Computed values

Compound & Symmetry & Case & Method & Remark & Result \\
\hline
amorphous In-Ga-Zn-O (In:Ga:Zn = 1:3:6) & - & Zn atom (bonded to 4 O; 3.61 Å from the defect) at interstitial H (charge +1; as a hydroxyl; nearest metals Zn at 2.5 Å, Zn at 2.5 Å, In at 2.7 Å, Ga at 2.9 Å and Zn at 3.0 Å) & DFT (r2SCAN) & such values missed their lab check; a learned potential made the glass; the structure isn't a minimum in HSE06 & quadrupole coupling C_Q of ⁶⁷Zn 18.0 MHz; field-gradient asymmetry η 0.72 \\
2H-WSe₂ & P6₃/mmc & Ge dopant on a W site & r²SCAN+rVV10 & - & distance from the Ge atom to its nearest neighbour, Se (charge -1) 2.46 Å; displacement of the Ge atom from the lattice site (charge -1) 0.63 Å \\
non-crystalline InGaZnO₄ with 6.9 surface OH groups per square nanometer & - & reaction MoO2Cl2 → MoO2Cl* + Cl* at a full inhibitor layer of aniline (bound by aniline + OH* → C6H6N* + H2O; 4.3 per nm²), less one molecule per cell,, 1.16 nm² cell, gas at 10 Pa & transition-state theory on rev-vdW-DF2//r²SCAN+rVV10 & not checked against measurements; one patch of a glass that a learned potential made; the slab has a lower form; with estimated vibrations & log10 of the rate constant of the reaction from the adsorbed state in s⁻¹ (400 °C) 5.1 \\
RuTi & Pm3̄m & Mo dopant on a Ti site, rich limits set by the pure elements or spontaneous vacancies, ignoring other compounds & optB86b-vdW on r²SCAN geometries & not checked against measurements & solution energy (Ru-rich, Mo from bulk Mo) 0.46 eV; solution energy (Ti-rich, Mo from bulk Mo) 1.99 eV \\
Ru & P63/mmc & adsorbed atomic N on the (0001) surface, unreconstructed, with the A step (close-packed, with a square microfacet), on the vicinal (01-19) surface with terraces 10.5 Å wide on average, between A and B steps in turn, one N per 8.1 Å of step & r²SCAN+rVV10 on rescaled PBEsol geometries & not checked against measurements & binding energy to the step (from its best terrace site to its best step site, positive if it gathers at steps) 0.06 eV; change in the step energy per length (on moving the N from the terrace to the step) -7 meV/Å; log10 of the ratio of its best step site's occupancy to its best terrace site's (dilute Boltzmann estimate at 25 °C) 1.0; log10 of the ratio of its best step site's occupancy to its best terrace site's (dilute Boltzmann estimate at 200 °C) 0.6; log10 of the ratio of its best step site's occupancy to its best terrace site's (dilute Boltzmann estimate at 400 °C) 0.4 \\
fluorinated rutile SnO₂(110) (9.3 F/nm²) & - & reaction Sn(CH3)* + F* + CH4(g) → Sn(CH3)2* + HF(g) at a top Sn atom (originally bonded to 5 O and 1 F), 1.29 nm² cell & HSE06-D3(BJ)//r²SCAN+rVV10 & not checked against measurements; a state may be metastable; sensitive to the slab's thickness & reaction energy of the ligand's uptake 3.31 eV \\
*BH₂I → *BHI + *H over Cu(111) & - & - & optB88-vdW//rev-vdW-DF2 & the same calculation in rev-vdW-DF2 missed its lab check; only an estimate, as no saddle converged; a reactant or product has no intact minimum & energy of the transition state relative to the gas-phase reactant -0.35 eV \\
ordered In₀.₇₅Al₀.₂₅As & P4̄3m & W dopant on an In site, an ordered alloy & hybrid DFT (HSE06) & a further charge may be stable & highest stable charge 1 e; lowest stable charge 0.00 e \\
O vacancy in a stack of orthorhombic Hf0.5Zr0.5O2 between W(001) electrodes with 6.0 more O per nm² & - & 3.9 Å from the electrode's outer plane at interface 2, in the orthorhombic Hf0.5Zr0.5O2, at a site bonded to 2 Hf + 1 Zr, 7.5×10¹³ per cm² & LAK & one site in one model; includes a wider rearrangement of the stack; not checked against measurements & formation energy at the electrode's Fermi level (against O2 molecules) 4.19 eV; scavenging energy to move this site's O into the electrode (negative if favourable) (between the electrode's inner atoms) 4.49 eV; energy to move this site's O to the nearer interface (negative if favourable) 1.29 eV \\
monoclinic HfO₂ & - & interstitial O, net spin 1 μB at charge -1 and 0 μB at charge -2 & hybrid DFT (HSE06) & one charge is never the lowest (negative U); the host also self-traps holes; such energies were too low in their lab check & vertical emission energy if radiative (hole capture at charge -2) 0.56 eV; vertical photoionization energy (hole release from charge -1) 4.03 eV \\
gaseous MoF3 & - & name: molybdenum trifluoride & ωB97M-V//ωB97X-D3(BJ) & a ground state's spin is unsure & change in the anion's energy on relaxing from the neutral's geometry -0.13 eV \\
gaseous GeHEt⁺ & - & doublet, cation of: ethylhydridogermanium & ωB97X-D3(BJ) & - & Hirshfeld charge on the Ge atom 0.75 e; Hirshfeld charge on the lone H on the central Ge 0.02 e; Hirshfeld charge on the ethyl ligand 0.23 e; Hirshfeld spin population on the Ge atom 0.68; Hirshfeld spin population on the lone H on the central Ge 0.09; Hirshfeld spin population on the ethyl ligand 0.23 \\
formation of Mo(BCl₂O)ClF₄ from MoOF₄ and BCl₃ via gas-phase addition & - & - & PW6B95-D3(BJ)//ωB97X-D3(BJ) & not checked against measurements & reaction enthalpy at 298 K 2.5 kJ/mol \\
SiO₂/Si(001) interface & - & Si dangling bond (backed by three Si, a model of the Pb1 centre) with added O near the interface, 0.7 Å into the Si from interface 2 & DFT (r2SCAN) & one site in one model; shallow levels aren't counted; a lower structure may be missing; the passivant also bonds to other atoms; the defect moves or rebonds away from this site; a nearby site is lower & stable charge with the Fermi level at the VBM of Si 0.00 e; stable charge with the Fermi level at the CBM of Si -1 e \\
the gas-phase ligand exchange Rh(CH2CHCH2)(CO)2 + BH3 → RhH(CO)2 + BH2CH2CHCH2 & - & - & ωB97M-V//ωB97X-D3(BJ) & - & Eckart tunneling factor at the highest transition state (100 °C) 1; Eckart tunneling factor at the highest transition state (200 °C) 1; Eckart tunneling factor at the highest transition state (300 °C) 1; Eckart tunneling factor at the highest transition state (400 °C) 1 \\
α-cristobalite SiO₂(101) with a single-silanol density of 4.9 nm⁻² & - & band of the torsion of OH bonded to Si (one mode per cell) at the reacting site before the step O-HfCl3* + NH3 → O-HfCl2(NH2)* + HCl (earlier: HfCl4 binds at O-H and loses Cl as HCl), 1.6 nm² cell & DFT-PBEsol & not checked against measurements; rough, from few k-points & infrared intensity (per cell, summed over both in-plane directions) 110 km/mol \\
Ni2HfGa & Fm-3m & r2SCAN structure & hybrid DFT (HSE06) & - & product ρλ of resistivity and mean free path (constant mean free path) 11.5 ×10⁻¹⁶ Ω m² \\
hydroxylated wurtzite ZnO(0001) with 5.6 nm⁻² bridging OH, dosed to an adsorbed HF coverage of 5.5 nm⁻² & - & 1.08 nm² cell & r²SCAN+rVV10 & a rebuilt layer, which a real surface needn't reach; the polar slab has an unscreened field & highest occupied level of the slab's upper half (relative to vacuum) -7.37 eV; lowest unoccupied level of the slab's upper half (relative to vacuum) -5.66 eV \\
OH on clean hexagonal La₂O₃(0001) & - & coverage 0.83 per nm², intact & r²SCAN+rVV10 & - & net Bader charge on the adsorbate -0.75 e; vacuum level shift on adsorption 0.02 eV; magnitude of the adsorbate's Hirshfeld spin moment 0.01 μB \\
hydroxylated bixbyite Y2O3(111), with 3.1 bridging OH per nm² & - & band of the bend of OH bonded to three Y (the lower in wavenumber of 2 such; 6 modes per cell), 1.9 nm² cell & r²SCAN+rVV10 & such values missed their lab check in r2SCAN+rVV10 & harmonic wavenumber (intensity-weighted mean) 502 cm-1; harmonic wavenumber with D in place of H 368 cm-1 \\
gaseous NbO(OMe)2 & - & name: dimethoxooxoniobium & ωB97M-V//ωB97X-D3(BJ) & not checked against measurements & vertical ionization energy 7.47 eV; adiabatic ionization energy 7.16 eV; vertical electron affinity 0.70 eV; adiabatic electron affinity 0.88 eV; anion vertical detachment energy 0.95 eV \\
vapor-phase abstraction reaction of Zn(CH₃)₂ with hydrogen atoms producing Zn(CH₂)(CH₃) and H₂ & - & - & transition-state theory with Eckart tunneling on CCSD(T)//ωB97X-D3(BJ) & this method's rates of abstraction were about tenfold off measurements; its basis overbinds saddles with such heavy atoms, so the barrier is probably too low & log10 of the rate constant in cm³ molecule⁻¹ s⁻¹ (100 °C, high-pressure limit) -15.0; log10 of the rate constant in cm³ molecule⁻¹ s⁻¹ (200 °C, high-pressure limit) -14.1; log10 of the rate constant in cm³ molecule⁻¹ s⁻¹ (300 °C, high-pressure limit) -13.4; log10 of the rate constant in cm³ molecule⁻¹ s⁻¹ (400 °C, high-pressure limit) -12.9 \\
isolated Ni⁰–Rh⁰ atom pair & - & lowest electronic state found, relative to the separate atoms & scalar-relativistic CCSD(T) & not checked against measurements & interaction energy (0.3 Å apart) 8033.7 eV; interaction energy (0.35 Å apart) 5396.8 eV; interaction energy (0.4 Å apart) 3738.4 eV; interaction energy (0.45 Å apart) 2673.9 eV; interaction energy (0.5 Å apart) 1964.9 eV; interaction energy (0.6 Å apart) 1031.4 eV \\
NH₂/NH-terminated β-Si₃N₄(0001) with 6.0 NH₂ nm⁻² and 6.0 NH nm⁻² & - & surface N atom (bonded to 3 H and Si; donating an H bond to N, donating 2 H bonds to O; level with the adsorbate-free surface's top heavy atom) beside reacted acetylacetone (enol) (split into C5H7O2 (with no bond to the surface) and H (on N)), coverage 0.67 per nm² & HSE06 ΔSCF on r²SCAN+rVV10 geometries & its lab check passed, but had no case like this; other products may be lower & core-level N 1s binding energy (from the vacuum level of the adsorbate-free surface, calibrated to one measured line) 403.73 eV; core-level N 1s binding-energy shift (relative to the substrate's own line) 3.29 eV \\
gas-phase reaction [GaHCl2]2 → 2 GaHCl2 & - & - & ωB97M-V//PBE0-D3(BJ) & not checked against measurements & dissociation enthalpy at 298 K 97.1 kJ/mol; Gibbs energy of reaction at 298 K and 1 bar 47 kJ/mol; Gibbs energy of reaction at 500 K and 1 bar 11 kJ/mol; Gibbs energy of reaction at 700 K and 1 bar -24 kJ/mol \\
ZnO (wurtzite), Mg content 33.3% of cation sites & - & (0001) film at +3% biaxial strain, one quasi-random Zn32Mg16O48 cell & DFT-PBEsol & not checked against measurements & static permittivity perpendicular to c (at fixed strain) 8.49; static permittivity along c (at fixed strain) 10.34 \\
Re adatom on a free-standing 1H-MoS₂ monolayer containing a single top-layer S vacancy & - & - & rev-vdW-DF2 on r²SCAN+rVV10 geometries & the same calculation in r2SCAN+rVV10 missed its lab check & energy relative to an adatom on the pristine sheet (at the transition state for passing through) 0.41 eV \\
rhombohedral GeTe & - & Fe dopant on a Ge site & hybrid DFT (HSE06) & spin-orbit coupling matters here, and is left out; less sure for a partly filled d or f shell; a charge may not be stable; this method missed its lab check & transition level above valence band (0/-1) 0.67 eV; transition level below conduction band (0/-1) 0.06 eV \\
CHCOH adsorbed on Co(0001) & - & - & rev-vdW-DF2 & this method missed its lab check on binding energies & harmonic free energy of adsorption at 10 Pa (200 °C) -1.96 eV; harmonic free energy of adsorption at 10 Pa (300 °C) -1.69 eV; harmonic free energy of adsorption at 10 Pa (400 °C) -1.41 eV \\
CH2 adsorbed on Si-terminated Mo3Si(110) & - & - & rev-vdW-DF2 & - & shortest bond from adsorbate C to surface Si 1.88 Å; shortest bond from adsorbate C to surface Mo 2.21 Å; C-H bond length within the adsorbate 1.10 Å \\
*Al(CH₃)I → *Al(CH₃) + *I over Mo(110) & - & - & harmonic transition-state theory on RPBE//rev-vdW-DF2 & an adsorbate has partly split; a pose with a barely broken bond is lower; an earlier saddle may be higher & log10 of the forward rate constant in s⁻¹ (200 °C) 13.0; log10 of the forward rate constant in s⁻¹ (300 °C) 13.0; log10 of the forward rate constant in s⁻¹ (400 °C) 13.0 \\
an isolated pair of neutral He and Fe atoms & - & lowest electronic state found, spin-unrestricted & scalar-relativistic r²SCAN & - & net number of unpaired spins (0.25 Å apart) 2; net number of unpaired spins (0.3 Å apart) 2; net number of unpaired spins (0.35 Å apart) 2; net number of unpaired spins (0.4 Å apart) 2; net number of unpaired spins (0.45 Å apart) 2; net number of unpaired spins (0.5 Å apart) 2 \\